We ran r2SCAN+rVV10 on SrTiO3(110) with a La3TaO7(001) overlayer and found that its work of separation W_sep is 1.43 J/m2, its shortest distance across the interface is 2.03 angstrom and its interface dipole potential is -0.957 eV.
When R-3m NaTmS2(0001) on Fm-3m CaF2(111) is calculated with r2SCAN+rVV10, the work of separation W_sep is 0.460 J/m2, the shortest distance across the interface is 2.38 angstrom and the interface dipole potential is -0.980 eV.
We ran r2SCAN+rVV10 with HSE06 band edges on a BaI2(001)/Si(111) stack, fit 2 and found that its VBM of BaI2 relative to Si is -2.28 eV and its CBM of BaI2 relative to Si is 0.500 eV.
We ran r²SCAN on Ni2ZrGe (space group #62) and found that its calculated bandgap energy is 0.0 eV.